Simulation summary

Zn2Pd7Sr3 (R-3m) | r2SCAN meta-GGA | avg. Bader vol. (Sr): 18.3 Å³ | avg. Bader vol. (Pd): 21.3 Å³ | avg. Bader vol. (Zn): 13.6 Å³
ZnMg2Si2 (P-1) | r2SCAN meta-GGA | avg. Bader vol. (Mg): 6.7 Å³ | avg. Bader vol. (Zn): 17.0 Å³ | avg. Bader vol. (Si): 29.3 Å³
Al2AuBa2 (C2/c) | r2SCAN meta-GGA | avg. Bader vol. (Ba): 31.4 Å³ | avg. Bader vol. (Au): 41.5 Å³ | avg. Bader vol. (Al): 25.2 Å³
Ga4Ag3 (C2/m) | r2SCAN meta-GGA | avg. Bader vol. (Ag): 18.9 Å³ | avg. Bader vol. (Ga): 17.2 Å³